DFT results

Compound, System, Method, Remark, Ga 1s XPS binding energy shift (initial-state approximation) referenced to the mean of all Ga sites in the defect-free film [eV], Initial-state Ga 1s core-level binding energy shift relative to the same atom in the defect-free structure [eV]
a-InGaZnO₄ at a low density of 4.75 g/cm³, "Ga atom (with a share of the trapped electrons; neighbours O at 1.84, 1.87 and 1.90 Å; nearest metal In at 2.61 Å; 1.88 Å from the defect) at an O vacancy (charge 0; the missing O was bonded to 2 In and 1 Ga; nearest metals In at 1.5 Å, Ga at 1.9 Å, Zn at 3.0 Å, In at 3.1 Å and Ga at 3.4 Å)", DFT (r2SCAN), not checked against measurements; a learned potential made the glass; includes a lasting rearrangement of the glass; with the core hole its sign may differ, -0.04, -0.04
amorphous Ga2O3, "Ga atom (bonded to 4 O; 3.37 Å from the defect) at an O vacancy holding one H (charge +1; as H on metal; the missing O was bonded to 3 Ga; nearest metals Ga at 1.8 Å, Ga at 2.0 Å, Ga at 2.9 Å, Ga at 3.0 Å and Ga at 3.4 Å)", DFT (r2SCAN), "not checked against measurements; a learned potential made the glass; without the cell's charged background, about 0.2 eV higher per unit of positive charge; with the core hole its sign may differ", 0.24, 0.11
amorphous In-Ga oxide (In:Ga = 1:1), "Ga atom (bonded to 4 O; 3.00 Å from the defect) at interstitial H (charge +1; as a hydroxyl; nearest metals Ga at 2.4 Å, In at 2.7 Å, Ga at 3.0 Å, Ga at 3.0 Å and In at 3.1 Å)", DFT (r2SCAN), "not checked against measurements; a learned potential made the glass; without the cell's charged background, about 0.2 eV higher per unit of positive charge; with the core hole its sign may differ", 0.26, 0.23
amorphous oxide with a metal composition of In:Ga:Zn = 1:3:2, "Ga atom (bonded to 4 O; to 5 O without the defect; 2.33 Å from the defect) at an O vacancy holding one H (charge +1; as H on metal; the missing O was bonded to 3 Ga and 1 Zn; nearest metals Ga at 1.8 Å, Ga at 2.2 Å, Ga at 2.3 Å, Zn at 2.3 Å and Ga at 2.9 Å)", DFT (r2SCAN), "not checked against measurements; a learned potential made the glass; without the cell's charged background, about 0.2 eV higher per unit of positive charge; with the core hole its sign may differ", 0.36, 0.35
amorphous In-Ga-Zn oxide (In:Ga:Zn = 1:1:2), "Ga atom (with a share of the trapped electrons; neighbours O at 1.90, 1.93 and 2.14 Å; nearest metal Ga at 2.55 Å; 1.46 Å from the defect) at an O vacancy (charge 0; the missing O was bonded to 2 Ga and 1 Zn; nearest metals Ga at 1.5 Å, Ga at 1.8 Å, Ga at 3.2 Å, Zn at 3.3 Å and Zn at 3.4 Å)", DFT (r2SCAN), not checked against measurements; a learned potential made the glass; includes a lasting rearrangement of the glass; with the core hole its sign may differ, 0.38, 0.19
amorphous indium-gallium oxide (1:5 In:Ga), "Ga atom (neighbours O at 1.83, 1.83, 1.90 and 1.93 Å; nearest metal Ga at 2.82 Å; 3.17 Å from the defect) at interstitial H (charge +1; as a hydroxyl; nearest metals Ga at 2.5 Å, Ga at 2.5 Å, Ga at 2.7 Å, Ga at 2.8 Å and Ga at 3.1 Å)", DFT (r2SCAN), "not checked against measurements; a learned potential made the glass; without the cell's charged background, about 0.2 eV higher per unit of positive charge; with the core hole its sign may differ", 0.45, 0.51